Simulation summary

According to PET-OMAD-S (machine-learned potential), a neutral vacant niobium site (Va$_\text{Nb}$) in KBa$_{3}$Nb$_{4}$O$_{12}$ [P4/mmm, tetragonal] (40-atom supercell, referenced to the pure elements) has a defect formation energy of 3.82 eV. According to LDA, a neutral vacant vanadium site (Va$_\text{V}$) (site 1 of 4) in V$_{8}$GaC$_{4}$ [P$\bar{1}$, triclinic] (26-atom supercell, referenced to the pure elements) (remark: doubtful: it includes the strain energy of another functional's geometry) has a defect formation energy of 4.18 eV. At the r2SCAN level, a neutral vacant tin site (Va$_\text{Sn}$) in CsSnSb [C2/m, monoclinic] (36-atom supercell, referenced to the pure elements) shows a defect formation energy of 0.83 eV. According to HSE06, a neutral vacant niobium site (Va$_\text{Nb}$) (site 3 of 3) in Nb$_{5}$Ir$_{7}$ [Pmm2, orthorhombic] (24-atom host supercell, Ir-rich regime) (remark: doubtful: it includes the strain energy of another functional's geometry) has a defect formation energy of 2.24 eV. According to PBEsol, a neutral Sb-on-In antisite (site 4 of 5) in In5P4Sb [Cm] (30-atom cell, from the pure elements) has a defect formation energy of 1.80 eV. According to PBEsol, a neutral Se-on-S antisite in Y4N2S2Se [C2/m] (27-atom cell, from the pure elements) has a defect formation energy of 0.43 eV. According to HSE06+D3(BJ), a neutral interstitial oxygen atom (O$_\text{i}$) in HfTi$_{2}$SnS$_{8}$ [P3m1, trigonal] (36-atom supercell, referenced to the pure elements) (remark: doubtful: it includes the strain energy of another functional's geometry) has a defect formation energy of -0.82 eV. At the AM05 level, neutral antisite titanium on the tantalum sublattice (Ti$_\text{Ta}$) in TiTaCo$_{2}$ [P4/mmm, tetragonal] (32-atom supercell, referenced to the pure elements) (remark: doubtful: it includes the strain energy of another functional's geometry) shows a defect formation energy of -0.10 eV. At the HSE06 level, a neutral vacant carbon site (Va$_\text{C}$) (site 2 of 2) in HfTi$_{6}$SiC$_{4}$ [P$\bar{6}$m2, hexagonal] (48-atom supercell, referenced to the pure elements) (remark: doubtful: it includes the strain energy of another functional's geometry) shows a defect formation energy of 2.41 eV. According to PET-MAD-S 1.6 (machine-learned potential), neutral antisite palladium on the silicon sublattice (Pd$_\text{Si}$) in Mg$_{2}$Pd$_{3}$Si [R$\bar{3}$m, rhombohedral] (24-atom supercell, referenced to the pure elements) has a defect formation energy of 1.28 eV. According to r2SCAN, a neutral vacant oxygen site (Va$_\text{O}$) (next to 1 Hf, 1 Si and 1 Ti) in ordered Hf$_{0.5}$Ti$_{0.5}$SiO$_{4}$ [Immm, orthorhombic] (48-atom supercell, referenced to the pure elements) (remark: doubtful) has a defect formation energy of 5.83 eV. At the SevenNet-0 (machine-learned potential) level, a neutral In-on-Ir antisite in IrInO4 [P21/c] (24-atom cell, from the pure elements) shows a defect formation energy of -0.58 eV. According to PBEsol, a neutral vacant molybdenum site (Va$_\text{Mo}$) (site 2 of 2) in NbMo$_{5}$Ir$_{2}$ [P$\bar{4}$m2, tetragonal] (32-atom supercell, referenced to the pure elements) has a defect formation energy of 1.90 eV. At the r2SCAN+SOC level, a neutral vacant gold site (Va$_\text{Au}$) (next to 1 Au, 1 In and 6 Sn) in AuCuInSn$_{3}$ [P3m1, trigonal] (36-atom supercell, referenced to the pure elements) (remark: doubtful: it includes the strain energy of another functional's geometry) shows a defect formation energy of 0.73 eV. At the PBEsol level, a neutral interstitial carbon atom (C$_\text{i}$) in TaRu$_{3}$Si$_{2}$ [P4/mmm, tetragonal] (24-atom supercell, referenced to the pure elements) shows a defect formation energy of -0.57 eV. According to r2SCAN+SOC, a neutral Pd-on-Pt antisite (site 3 of 5) in WPt14Pd [P4/mmm] (32-atom cell, from the pure elements) has a defect formation energy of -0.07 eV. According to r2SCAN, neutral antisite tellurium on the palladium sublattice (Te$_\text{Pd}$) (site 4 of 4) in Pd$_{9}$Ni$_{2}$Te [P4/mmm, tetragonal] (24-atom supercell, referenced to the pure elements) (remark: doubtful: the cells may be in different spin or electronic states, so their differences needn't come from the stated change) has a defect formation energy of -0.54 eV. At the revTPSS level, a neutral Ag-on-Ga antisite in Ag2GaAlSe4 [I-4] (32-atom cell, from the pure elements) (remark: doubtful: it includes the strain energy of another functional's geometry) shows a defect formation energy of 2.68 eV. According to PBEsol, a neutral Ga-on-Ta antisite in TaMnGa2 [P4/mmm] (32-atom cell, from the pure elements) has a defect formation energy of 0.73 eV. At the PBEsol level, a neutral Zr-on-Sc antisite in Sc2ZrAl5 [I4/mmm] (32-atom cell, from the pure elements) (remark: doubtful: it relaxed to a cell whose proportions differ from the given one's by over 8%) shows a defect formation energy of -0.06 eV. According to r2SCAN+SOC, neutral antisite titanium on the palladium sublattice (Ti$_\text{Pd}$) in Ti$_{5}$Pd [P4/mmm, tetragonal] (24-atom host supercell, Ti-rich regime) (remark: doubtful: it includes the strain energy of another functional's geometry) has a defect formation energy of 1.14 eV. At the PBEsol level, a neutral vacant gold site (Va$_\text{Au}$) (7-fold site) in BaCa$_{2}$Au$_{2}$ [Cmc2$_{1}$, orthorhombic] (30-atom supercell, referenced to the pure elements) shows a defect formation energy of 1.46 eV. At the r2SCAN level, a neutral vacant thallium site (Va$_\text{Tl}$) (6-fold site) in Cs$_{2}$Tl$_{3}$Br$_{5}$ [C2/m, monoclinic] (30-atom supercell, referenced to the pure elements) shows a defect formation energy of 2.40 eV. According to HSE06, neutral antisite tellurium on the selenium sublattice (Te$_\text{Se}$) (site 4 of 5) in Zn$_{6}$Se$_{5}$Te [Cm, monoclinic] (36-atom supercell, referenced to the pure elements) (remark: doubtful: it includes the strain energy of another functional's geometry) has a defect formation energy of 0.65 eV.